Calculated properties

monoclinic TiTa3C3Si (010) in Cm, slab thickness = 6.1 Å / PET-OMat-S (machine-learned potential) / surface energy σ: 2.40 J/m2
hexagonal In3Rh2Sc3 (10-10) in P-62m, slab thickness = 19.2 Å / r²SCAN+SOC / surface energy σ: 1.55 J/m2